* Hf2MoSe4Te2 (P-6m2), on the lattice of W2MoSe4Te2: HSE06 near-Fermi-level density of states (DOS, window half-width ≈ 0.2 eV) 0.154 states/eV per atom
* CO₂ (Pbcn, No. 60): r²SCAN+D3(BJ) (remark: doubtful) harmonic average of the effective mass of holes over crystal directions 3.277 m_e
* Cs₂YScO₄ (P3̄m1, No. 164): r2SCAN harmonic average of the effective mass of holes over crystal directions 1.325 m_e, G_VRH 47.74 GPa, Hill-averaged Young's modulus 122.3 GPa, elastic constant C11 199.3 GPa, elastic constant C12 67.45 GPa
* Sc₂IrCo (Fm3̄m, No. 225): PET-OMat-S (machine-learned potential) configurational energy relative to the ordered P4/mmm structure containing 67% unlike pairs -16.37 meV/atom
* TaW₄Mo₅ (P4/mmm, No. 123): MACE-MPA-0 (machine-learned potential) B0 334 GPa
* red lead (Pb₃O₄): optB88-vdW (remark: doubtful) harmonic average of the effective mass of holes over crystal directions 1.138 m_e
* Ta4Se3S5 (R3m): r²SCAN+D3(BJ) near-Fermi-level density of states (DOS, window half-width ≈ 0.4 eV) 0.449 states/eV per atom, configurational energy relative to the ordered Cm structure containing 58% unlike pairs 1.985 meV/atom
* C₇H₅N (Pc, No. 7): B1WC theoretical bandgap energy 4.66 eV
* In₇AlSb₈ (Pmm2, No. 25): vdW-DF-cx (remark: doubtful) near-Fermi-level density of states (DOS, window half-width ≈ 0.4 eV) 0.442 states/eV per atom
* CoPt₅ (P4/mmm, No. 123): PBEsol (remark: doubtful) magnetocrystalline anisotropy energy (MAE, easy axis positive) 0.144 meV/atom, magnetocrystalline anisotropy energy density (positive for an easy axis) 1.611 MJ/m³
* K₂LiScBr₆ (I4/m, No. 87), ε_biax = -0.75% in the (001) plane: PBEsol average volume per atom 28.3 Å3/atom
* Ti5CoZn4 (P4/mmm): PBEsol B0 137 GPa
* inverse Heusler Ti2FeGa (F-43m), +2.4% uniaxial strain along [111]: LDA (VWN) near-Fermi-level density of states (DOS, window half-width ≈ 0.2 eV) 1.660 states/eV per atom, average Fermi velocity 1.461 10⁵ m/s
* Ag₂Cu₇ (P3̄1m, No. 162), keeping the Ni₂Cu₇ lattice: r²SCAN+rVV10 theoretical bandgap energy 0.00 eV
* NbNi₂ (P6₃/mmc, No. 194): r2SCAN average volume per atom 12.7 Å3/atom
* Pb₂YNbO₆ (C2/m, No. 12), keeping the Pb₂LaNbO₆ lattice: M06-SX theoretical bandgap energy 3.71 eV
* RuCl2F6 (R-3): LDA (remark: doubtful: it includes the strain energy of another functional's geometry) heat of formation -1.46 eV per atom
* C₄H₈N₂O₂Se (P1̄, No. 2), +3% uniaxial deformation along [010]: r²SCAN+rVV10 (remark: doubtful) electron effective mass 3.85 m_e
* HfV₄CN₄ (R3m, No. 160): MACE-MPA-0 (machine-learned potential) wavenumber of the lowest-lying optical phonon at the Brillouin zone centre (negative if imaginary) 79.85 1/cm
* C26H18Se2 (P-1), at 1 GPa: TASK (remark: doubtful) harmonic average of the effective mass of holes over crystal directions 3.520 m_e
* Li₆AsBi (P6̄m2, No. 187): RPA@r²SCAN (remark: doubtful: it includes the strain energy of another functional's geometry) heat of formation -0.71 eV per atom
* Y₃Pt₂AuIn₃ (P6̄2m, No. 189): PBEsol B0 105 GPa
* Mg₃Nb₆O₁₁ (P3̄m1, No. 164), ε_biax = +0.75% in the (101̄0) plane: PET-OMat-S (machine-learned potential) ΔE vs. the undeformed cell 1.388 meV/atom, average in-plane stress (tensile positive) 2.376 GPa
* double perovskite Ca₂LaNbO₆, -0.5% uniaxial deformation along [001]: PBEsol theoretical minimum direct band gap 3.514 eV
* ZrTaGaC (P3m1): HSE06 average volume per atom 15.3 Å3/atom
* Sn₅Se₆ (R3̄m, No. 166): rev-vdW-DF2 near-Fermi-level density of states (DOS, window half-width ≈ 0.4 eV) 0.448 states/eV per atom
* LaY2Co4Ga2 (C2/m), +2.25% uniaxial strain along [001]: PBEsol average volume per atom 17.5 Å3/atom
* Y₃RhAgPdGa₃ (P6̄, No. 174), -1.5% uniaxial deformation along [112̄0]: r²SCAN+D3(BJ) near-Fermi-level density of states (DOS, window half-width ≈ 0.2 eV) 0.763 states/eV per atom, ΔE vs. the undeformed cell 0.951 meV/atom, stress along the uniaxial loading direction (positive for tension) -1.079 GPa
* Pd2PtAuZn (Cmcm): r2SCAN heat of formation -0.27 eV per atom
* CrRh₅ (Cmmm, No. 65): rVV10 magnetic moment per atom 0.12 μB per atom
* L10 PtNi (P4/mmm, No. 123): PBEsol+SOC magnetic moment per atom 0.41 μB per atom [experiment: PtNi (disordered, Fm-3m): saturation moment per atom = 0.25 μB (disordered, vibrating sample magnetometer)]
* Au₂In₂C₃ (R3m, No. 160): AM05 average volume per atom 16.6 Å3/atom